Calculated properties

Within r²SCAN+D3(BJ), rhombohedral ordered GaSe0.5S0.5 in R3m is found to have a volume of 23.1 Å³/atom.